Calculated properties

Crystal & Symmetry & System & Method & Defect formation energy [eV] \\
\hline
cubic MnCoAl2 & Fm-3m, no. 225 & neutral aluminum vacancy, relative to the pure elements, supercell of 32 atoms & r2SCAN & 1.03 \\